Simulation summary

ordered Sn1.5Ge1.5N4 (space group R3) was studied in PET-OMAD-S (machine-learned potential), where its ΔE_f equals 0.09 eV per atom.